Simulation summary

Q: What does HSE06 hybrid DFT give for a Ru atom occupying a Te lattice site (RuTe) in beta-TeO<sub>3</sub> (substituted fraction x = 1/8) (remark: doubtful: it includes the strain energy of another functional's geometry)?
A: The ΔE<sub>sub</sub> is 2.05 eV.

Task: estimate the DFT (PBEsol) result for VIrRh<sub>4</sub> (Cmmm).
Answer: atomic volume 13.4 A^3/atom

Q: What does DFT (PBEsol) give for Rh<sub>3</sub>NiAl<sub>6</sub> (P3m1)?
A: The DOS near E<sub>F</sub> (about ±0.2 eV) is 0.503 states/eV per atom, the G<sub>Hill</sub> is 66.98 GPa, the Young's modulus (Voigt–Reuss–Hill average) is 175.5 GPa, the c<sub>11</sub> is 236.1 GPa, the c<sub>12</sub> is 110.5 GPa and the c<sub>13</sub> is 103.4 GPa.

Task: estimate the r2SCAN meta-GGA result for a Rb<sub>4</sub>BeP<sub>2</sub>(11-20) slab (R-3m) (film thickness 5.7 Å).
Answer: calculated E<sub>g</sub> (direct) 0.673 eV

Task: estimate the MS0 result for a Te atom occupying a Se lattice site (TeSe) (next to 1 Nb and 2 Zr) in a sheet of Zr<sub>2</sub>NbSe<sub>6</sub> (substituted fraction x = 1/18).
Answer: DOS near E<sub>F</sub> (about ±0.4 eV) 0.422 states/eV per atom

Q: What does DFT (PBEsol) give for a neutral Sc monovacancy (VSc) in ScCu<sub>2</sub>O<sub>4</sub> (I4<sub>1</sub>/a) (28 atoms per supercell, pure elements as reference)?
A: The formation energy E<sub>f</sub> is 10.21 eV.

Q: What does optPBE-vdW give for a neutral N antisite on the C site (NC) (site 2 of 2) in Ta<sub>4</sub>WC<sub>2</sub>N<sub>3</sub> (Cm) (supercell size: 30 atoms)?
A: The DOS near E<sub>F</sub> (about ±0.4 eV) is 0.285 states/eV per atom.

Task: estimate the DFT (PBEsol) result for the (100) surface of Sr2CoWO6 (I4/m) (8.3 Å film) (remark: not the ground state).
Answer: E<sub>vac</sub> − E<sub>F</sub> 4.18 eV

Q: What does DFT (PBEsol) give for the (11-20) surface of Mn2Co2SiGe (P-6m2) (4.0 Å film)?
A: The DOS near E<sub>F</sub> (about ±0.2 eV) is 0.969 states/eV per atom, the spin polarisation in the vicinity of the Fermi level is 0.04 % and the highest spin moment of any atom is 2.596 Bohr magnetons.

Q: What does HSE06 hybrid DFT give for a Ba<sub>2</sub>CoB<sub>2</sub>O<sub>6</sub>(100) slab (C2/m) (film thickness 4.2 Å) (remark: not the ground state)?
A: The E<sub>vac</sub> − E<sub>CBM</sub> is 0.84 eV.

Task: estimate the PET-OMat-S (machine-learned potential) result for CoMnVS4 (Cm).
Answer: formation energy from the elements -0.70 eV/atom

Q: What does HSE06 hybrid DFT give for a neutral As-on-In antisite (site 6 of 7) in In7GaP3As5 (P1) (32-atom cell, from the pure elements) (remark: doubtful: it includes the strain energy of another functional's geometry)?
A: The formation energy E<sub>f</sub> is 2.25 eV.

Task: estimate the DFT (PBEsol) result for a Fe<sub>5</sub>B<sub>2</sub>(100) slab (Cmmm) (film thickness 5.8 Å).
Answer: E<sub>vac</sub> − E<sub>F</sub> 4.56 eV

Task: estimate the HSE06 hybrid DFT result for Cd5S2Se3 (C2).
Answer: a-axis lattice constant 13.49 angstrom, cell length b 6.040 angstrom and lattice constant c 9.545 angstrom

Q: What does vdW-DF2 give for WMn2 (Fd-3m)?
A: The DOS near E<sub>F</sub> (about ±0.4 eV) is 1.297 states/eV per atom.

Q: What does SevenNet-0 (machine-learned potential) give for Mg<sub>4</sub>Sc<sub>5</sub>Ni (P4/mmm) (remark: doubtful: it relaxed to a cell whose proportions differ from the given one's by over 8%; without LO-TO splitting)?
A: The highest optical phonon frequency at Γ is 194 cm^-1.

Task: estimate the r²SCAN+D3(BJ) result for a GaO(010) slab (Immm) (film thickness 9.9 Å).
Answer: ionisation energy 5.53 eV

Task: estimate the HSE06 hybrid DFT result for a (110) thin film of SrMnZrN<sub>3</sub> (thickness ≈ 9 Å, indices referred to the ordered cell) (remark: doubtful: this k-mesh is coarse for a metal).
Answer: ionisation energy 3.26 eV

Q: What does HSE06+D3 give for ScSeCl (Pmmn)?
A: The a-axis lattice constant is 3.749 angstrom, the cell length b is 5.354 angstrom, the lattice constant c is 7.581 angstrom, the mass per unit volume is 3.478 g/cm^3, the mean NN distance is 2.565 angstrom and the Se–neighbour distance averaged over the 4 closest atoms is 2.690 angstrom.

Q: What does BEEF-vdW give for a neutral Te-on-Se antisite (site 4 of 9) in HfPt4Se9Te (P3m1) (45-atom cell)?
A: The DOS near E<sub>F</sub> (about ±0.4 eV) is 0.261 states/eV per atom.

Q: What does PBEsol+D3(BJ) give for KO (Cmce)?
A: The calculated band gap E<sub>g</sub> is 2.33 eV.

Q: What does MS0 give for Ba<sub>2</sub>Ag<sub>5</sub>BiS<sub>6</sub> (C2/m) (remark: doubtful: it includes the strain energy of another functional's geometry)?
A: The formation energy from the elements is -0.76 eV/atom.

Task: estimate the HSE06 hybrid DFT result for a ScZrIn(10-10) slab (P6<sub>3</sub>/mmc) (film thickness 8.6 Å) (remark: doubtful: the cells may differ in a second way, such as a distortion that only some of them made, so their differences needn't come from the stated change).
Answer: DOS near E<sub>F</sub> (about ±0.2 eV) 0.776 states/eV per atom

Q: What does HSE06 hybrid DFT give for a Fe atom occupying a Mo lattice site (FeMo) (15-fold site) in Mo<sub>4</sub>Ni<sub>3</sub> (Cmmm) (substituted fraction x = 1/16) (remark: doubtful)?
A: The ΔE<sub>sub</sub> is -1.97 eV.

Task: estimate the r2SCAN meta-GGA result for Sr<sub>2</sub>CaBN<sub>3</sub> (P4/mmm).
Answer: atomic volume 16.5 A^3/atom

Task: estimate the DFT (PBEsol) result for a Cd atom occupying a Ga lattice site (CdGa) (site 2 of 2) in β-Ga<sub>2</sub>Se<sub>3</sub> (substituted fraction x = 1/20) (remark: doubtful: the moment doesn't fit the electron count, so bands are partly filled on this k-mesh).
Answer: cell spin magnetic moment 0.747 Bohr magnetons and highest spin moment of any atom 0.161 Bohr magnetons

Task: estimate the rVV10 result for a sheet of VSiTe (P4/nmm) (3 layers) (remark: doubtful).
Answer: cleavage energy E<sub>cl</sub> 0.51 J/m²

Q: What does DFT (PBEsol) give for a neutral Ni monovacancy (VNi) in NiCuAl<sub>4</sub> (P-3m1) (24 atoms per supercell, pure elements as reference)?
A: The formation energy E<sub>f</sub> is 1.56 eV.

Task: estimate the r2SCAN meta-GGA result for a Bi atom occupying an As lattice site (BiAs) in Ca<sub>2</sub>Rh<sub>2</sub>As (P-1) (substituted fraction x = 1/6).
Answer: ΔE<sub>sub</sub> 1.17 eV

Task: estimate the DFT (PBEsol) result for a TiCoP(001) slab (Pnma) (film thickness 10.2 Å).
Answer: E<sub>vac</sub> − E<sub>F</sub> 3.80 eV

Q: What does PBEsol+DMFT give for a Mo atom occupying a Zn lattice site (MoZn) in ZnTe (P6<sub>4</sub>22) (substituted fraction x = 1/12)?
A: The largest lasting magnetic moment of any d shell in the paramagnetic regime is 2.016 Bohr magnetons and the maximum short-time (τ = 0) d-shell moment is 2.408 Bohr magnetons.

Task: estimate the DFT (PBEsol) result for a Co<sub>5</sub>Si(110) slab (P4/mmm) (film thickness 9.1 Å).
Answer: DOS near E<sub>F</sub> (about ±0.2 eV) 1.102 states/eV per atom, spin polarisation in the vicinity of the Fermi level -59.56 % and highest spin moment of any atom 1.879 Bohr magnetons